## monoclinic BaY<sub>2</sub>Si<sub>3</sub>O<sub>10</sub> [No. 11], at 300 K
r²SCAN results
median mean free path of heat-carrying phonons: 25 nm
v<sub>median</sub> of heat-carrying phonons: 2.7 km/s
median phonon scattering time for heat-carrying modes: 10 ps

## YSc3(BO3)4 [P-1], at 600 K
r²SCAN results
median mean free path of heat-carrying phonons: 9.5 nm
v<sub>median</sub> of heat-carrying phonons: 3.7 km/s
median phonon scattering time for heat-carrying modes: 2.2 ps